Simulation summary

(10-11)-oriented SmPtP surface (space group P-6m2), slab: large by BEEF-vdW, on RPBE's structures → adsorption energy ΔE_C calculated with the BEEF-vdW functional 2.41 eV, adsorption energy ΔE_O calculated with the BEEF-vdW functional -1.39 eV, carbon adsorption energy minus oxygen adsorption energy with the BEEF-vdW functional 3.804 eV
DyMgPd (space group P-62m), (11-20) surface, slab: large by BEEF-vdW, on RPBE's structures → adsorption energy ΔE_C calculated with the BEEF-vdW functional 1.76 eV, adsorption energy ΔE_O calculated with the BEEF-vdW functional -3.49 eV, carbon adsorption energy minus oxygen adsorption energy with the BEEF-vdW functional 5.252 eV